DFT results

formula; space group; system; functional; remark; result
SiF(ads) on Mo(111); -; lateral cell area: 1.2 nm²; rev-vdW-DF2; -; "Φ(θ = 12.5 nm⁻²) 6.66 eV; average net Bader charge on each adsorbate at 12.5 nm^-2 -0.17 e"
H atom transfer from adsorbed PH2 to the Si-terminated NiSi2(111) surface, leaving PH*; -; -; harmonic transition-state theory on optB88-vdW//rev-vdW-DF2; the same calculation in rev-vdW-DF2 missed its lab check on barriers; "lg(k_fwd/s⁻¹) at 200 °C 3.5; lg(k_fwd/s⁻¹) at 300 °C 5.0; lg(k_fwd/s⁻¹) at 400 °C 6.1; log₁₀(k_−1/s⁻¹), reverse step, per site with θ = 1 for each reacting adsorbate, T = 300 °C 4.5"
the reaction RhH(PF3)4(g) + AlH(CH3)2(g) → RhAl(s) + 4 PF3(g) + 2 CH4(g); -; -; CCSD(T) with measured sublimation enthalpies and rev-vdW-DF2's formation energy of the solid; -; ΔH(298 K) of reaction -1.85 eV
cubic In2O3; -; diffusion of the N_O-Vac_O complex, path: the lowest for long-range travel, charge +1; r²SCAN; "a rival form or path lies close; not checked against measurements"; "ΔV_m (> 0 if the migration barrier rises under compression) 4.2 Å^3; strain derivative of the migration barrier for biaxial strain in the (001) plane (tensile positive), minimum over orientations -103 meV/%; dE_m/dε for in-plane biaxial strain, (001) plane (ε > 0 in tension, max. over orientations) -4 meV/%; minimum strain derivative of the migration barrier over orientations, uniaxial stress along [110] (tensile strain positive) -62 meV/%; largest (most positive) strain coefficient of the migration energy among orientations, under uniaxial tension along [110] 8 meV/%"
H-containing amorphous SiOCN (11 at.% H, simulated as Si40O40N18C10H14); -; reaction Si-C + NH3 → Si-NH2 + H-C of one molecule with one Si-C bond, TS at a single typical site (before reaction: bond length 1.84 Å, Si under attack with 1 O and 3 C neighbors, departing C with 2 H and 2 Si at 105°, 109° and 114° to the bond); r2SCAN+rVV10; the glass is a bond-switching model; "imaginary-mode wavenumber with the rest of the host held rigid 1318 cm-1; Si–C distance for the scissile bond (attacked to departing atom) 2.55 Å; distance between the attacked Si and the N of the molecule 1.83 Å; d(N_molecule–H_transferred) 1.22 Å; distance between the leaving-group carbon and the transferring hydrogen 1.43 Å"
CH2C adsorbate on CoSi2(111), Si-terminated; -; -; RPBE//rev-vdW-DF2; the same calculation in rev-vdW-DF2 missed its lab check; formation energy with CH4(g) and H2(g) as reference states 3.32 eV
reaction CH3C(CH3)CHC(CH3)CH3* → Hdmpd* + H* on Ru(0001); -; Hdmpd: 2,4-dimethyl-1,3-pentadiene; RPBE//rev-vdW-DF2; -; reaction barrier measured from the adsorbed reactant 0.50 eV
B2 MgAg; Pm-3m; -; RPBE; not checked against measurements; "e-ph coupling constant 0.244; transport electron-phonon coupling constant λ_tr 0.240; ω_log 12.1 meV"
Ga2O3 with an amorphous structure; -; "O atom (of a hydroxyl; neighbours Ga at 1.85 Å (which has 4 O), Ga at 1.94 Å (5 O); H at 1.008 Å; 1.01 Å from the defect) at interstitial H (charge +1; as a hydroxyl; nearest metals Ga at 2.2 Å, Ga at 2.3 Å, Ga at 2.6 Å, Ga at 2.9 Å and Ga at 2.9 Å)"; r2SCAN ΔSCF; "a learned potential made the glass; includes a lasting rearrangement of the glass; without the cell's charged background, about 0.2 eV higher per unit of positive charge"; O 1s XPS binding energy shift vs. the mean over O atoms in the defect-free film 0.75 eV
added ruthenium atom in amorphous SiOₓ at x = 1.5; -; q = 0, mean over supercells; PBEsol on r2SCAN geometries; "not checked against measurements; the glass is a bond-switching model; an electronic state is unsure; may be too low, as a lower state was found"; migration barrier over 10 Å from the lowest-energy site 4.63 eV
Cu; Fm-3m; pair of substitutional aluminum (replacing copper) and interstitial hydrogen atoms, separated by 4.00 Å, 1 host atom adjacent to both, 6 Cu around H, 108-site supercell; r²SCAN; -; shortest hydrogen-copper distance 1.82 Å
interstitial O in amorphous InGaZnO4 of low density (4.75 g/cm³); -; at a site where it rests at charge 0 as a peroxide ion, with O bonded to In at 2.17 Å, In at 2.25 Å, and O bonded to Zn at 2.09 Å, In at 2.16 Å, Fermi level at the conduction band minimum, against ½O2; DD-PBE0; "a learned potential made the glass; not checked against measurements, and a related check on crystals missed; one site in one model; includes a lasting rearrangement of the glass"; energy of formation for charge state -2 -2.73 eV